Simulation summary

| Compound | Space group | Case | Method | Result |
|---|---|---|---|---|
| triclinic Bi7As9O24 | P1 | point defect Ge(As) | r2SCAN+rVV10, against HSE06's band edges | defect's donor level, below the conduction-band bottom 1.75 eV; defect's acceptor level, above the valence-band top 1.98 eV; defect's deepest level, from the nearer band edge 1.75 eV |
| Ca5SnS6 | P-3m1 | interstitial H | r2SCAN, against HSE06's band edges | defect's donor level, below the conduction-band bottom 1.25 eV; defect's acceptor level, above the valence-band top 1.25 eV; defect's deepest level, from the nearer band edge 1.25 eV; formation energy of interstitial H⁺ at the valence-band top 0.63 eV |
| monoclinic UTl3KO5 | Cm | point defect N(O) | r2SCAN, against HSE06's band edges | defect's donor level, below the conduction-band bottom 2.30 eV; dopant acceptor level above the valence-band top 0.75 eV; defect's deepest level, from the nearer band edge 0.75 eV |
| Ba2AcZr3AsO8 | Pmma | interstitial H | r2SCAN, against HSE06's band edges | defect's donor level, below the conduction-band bottom 0.41 eV; defect's deepest level, from the nearer band edge 0.41 eV; defect's acceptor level, above the valence-band top 1.28 eV; formation energy of interstitial H⁺ at the valence-band top 0.31 eV |